Simulation summary

According to MACE-MPA-0 (machine-learned potential), ordered Ca₀.₅Sr₀.₅ZrO₃ (P4/mmm, #123) (remark: without LO-TO splitting) has a highest phonon wavenumber at q = 0 (without LO–TO splitting) of 798 cm^-1.
At the MACE-MPA-0 (machine-learned potential) level, SnHfPb₂O₆ (P4/mmm, #123) (remark: without LO-TO splitting) shows a highest phonon wavenumber at q = 0 (without LO–TO splitting) of 716 cm^-1.